Calculated properties

r2SCAN ΔSCF on r2SCAN+rVV10 geometries gives a Sn atom (bonded to 4 Cl, and to O of the surface) of intact adsorbed SnCl4 on hydroxylated m-HfO2(-111) with terminal and bridging OH coverages of 2.3 and 2.3 nm⁻² (coverage 0.76 per nm²) (remark: not checked against measurements; a bond of the surface opens) a core-level Sn 3d5/2 binding-energy shift (relative to Sn bonded to 4 Cl in gaseous SnCl4) of -1.98 eV, an initial-state part of the Sn 3d5/2 shift (relative to Sn bonded to 4 Cl in gaseous SnCl4) of -0.72 eV and a final-state (screening) part of the Sn 3d5/2 shift (relative to Sn bonded to 4 Cl in gaseous SnCl4) of -1.26 eV.
HSE06 ΔSCF on r2SCAN+rVV10 geometries predicts that a Sn atom (bonded to 4 N, and to N of the surface) of intact adsorbed Sn(NMe2)4 on clean GaN(10-10) surface (coverage 1.01 per nm²) (remark: not checked against measurements) has a core-level Sn 3d5/2 binding-energy shift (relative to Sn bonded to 4 N in gaseous Sn(NMe2)4) of 0.02 eV.